One impact of a neutral 50 eV Ar atom on bare Si(111), with adatoms and rest atoms (2×2) (normal incidence aimed 1.28 Å from one Si and 1.35 Å from another, these lying 1.3 Å and 1.8 Å below the top respectively, slab at 0 K, host's highest atom as depth zero with negative values above it) was studied in r²SCAN molecular dynamics (remark: one trajectory, not a mean), where its ΔPE at 23 fs equals 15.42 eV, its ΔPE at 28.8 fs equals 12.58 eV, its ΔPE at 58.7 fs equals 25.39 eV, its ΔPE at 202 fs equals 28.41 eV, its ΔPE at 328 fs equals 23.14 eV and its ΔPE at 496 fs equals 19.69 eV.

Within r²SCAN molecular dynamics, the recoil ejection of H2O from the surface of rearranged form of amorphous HfO2 with F, then modified (added HF: 1.7 per nm²) (1.19 nm² cell, 0 K, one simulation of a 1.717 eV kick along the outward normal to the whole H2O unit, which is anchored by 1 O-Hf bond and whose O sits 0.58 Å below the top atom) (remark: may be off, as the trajectory didn't conserve energy well; a learned potential made the glass) is found to have a ΔPE at 13.3 fs of 0.46 eV, a ΔPE at 28.3 fs of 0.91 eV, a ΔPE at 47.8 fs of 1.14 eV and a ΔPE at 71.8 fs of 1.27 eV.

Within r²SCAN molecular dynamics, the recoil ejection of F from the surface of initially bare α-Al2O3(0001), then modified (O replaced by 2 F: 0.7 per nm²) (kick along the outward normal to the F atom, which has 3 F-Al bonds to the surface and lies 2.33 Å below the highest atom, 1.37 nm² cell at 0 K, one trajectory after a recoil of 14.97 eV) is found to have a ΔPE at 4.42 fs of 0.89 eV, a ΔPE at 9.07 fs of 3.00 eV, a ΔPE at 13.37 fs of 5.12 eV, a ΔPE at 19.34 fs of 5.76 eV, a ΔPE at 26.07 fs of 5.87 eV and a ΔPE at 34.82 fs of 6.74 eV.

Within r²SCAN molecular dynamics, one impact of a neutral 25 eV Kr atom on Cu(111) without adsorbates (θ = 0° from the surface normal, impact parameters b1 = 0.71 Å and b2 = 1.90 Å (both top-layer Cu), T_slab = 0 K, depth = 0 at the topmost host atom, negative above) (remark: one trajectory, not a mean) is found to have a ΔPE at 397.5 fs of 7.81 eV.

Within r²SCAN molecular dynamics, one impact of a neutral 50 eV Ar atom on (101) surface of α-cristobalite (SiO2) with 4.9 F nm⁻² (normal incidence, impact parameters 0.67 Å to F (0.9 Å above the surface) and 1.21 Å to Si (0.6 Å below), slab at 0 K, depth measured from the topmost host atom, positive inward) (remark: one trajectory, not a mean) is found to have a ΔPE at 211.2 fs of 20.82 eV and a ΔPE at 335.4 fs of 18.10 eV.